First-principles data

1. Sn4Ge4SeSTe6 (space group Cm): HSE06 (remark: doubtful: it includes the strain energy of another functional's geometry) ΔE_mix vs. Pm Sn2Ge2STe3 and Pm Sn2Ge2SeTe3 0.033 meV atom⁻¹